Computed values

Cr$_{3}$Ti (#71); LDA; average volume per atom 11.8 Å3/atom
CuZn$_{3}$ (#194); LDA; average volume per atom 12.6 Å3/atom